DFT results

| formula | space group | system | functional | remark | result |
|---|---|---|---|---|---|
| Mn2Pd6Cu(301) slab | P42/mnm | - | BEEF-vdW, on RPBE's structures | - | adsorption energy of OH by BEEF-vdW 1.21 eV |
| Cu3AsSe2S2(101) slab | C2 | - | BEEF-vdW, on RPBE's structures | - | adsorption energy of OH by BEEF-vdW 0.50 eV; adsorption energy of OOH by BEEF-vdW 3.79 eV; adsorption energy of OH less that of OOH by BEEF-vdW -3.29 eV |
| Ti2InN MAX phase(10-10) slab | - | slab: large | BEEF-vdW, on RPBE's structures | - | adsorption energy of OH by BEEF-vdW -1.46 eV |
| AuZn3(0001) slab | P63/mmc | - | BEEF-vdW, on RPBE's structures | relaxed again to a volume 8% larger than its try's | adsorption energy of OH by BEEF-vdW -0.39 eV; adsorption energy of Cl by BEEF-vdW -0.93 eV; adsorption energy of Cl less that of OH by BEEF-vdW -0.54 eV |